Simulation summary

CoSn₈ (P31m, no. 157)
functional: HSE
D(E) averaged from about 0.4 eV below to about 0.4 eV above EF: 0.487 states/eV per atom

UPTe (I4/mmm), neutral P-on-Te antisite, 30-atom cell
functional: r²SCAN
D(E) averaged from about 0.4 eV below to about 0.4 eV above EF: 0.847 states/eV per atom
spin polarisation of the electronic states near the Fermi level: 67.07 %
total spin magnetic moment of the cell: 18.33 μ_B
maximum local spin moment: 1.951 μ_B

Ca₂Pt₃AgGe₄ (P4̄m2, no. 115)
functional: r2SCAN+SOC
D(E) averaged from about 0.4 eV below to about 0.4 eV above EF: 0.410 states/eV per atom

ZrNb₂Al₄ (I4/mmm, no. 139)
functional: LDA
D(E) averaged from about 0.4 eV below to about 0.4 eV above EF: 0.461 states/eV per atom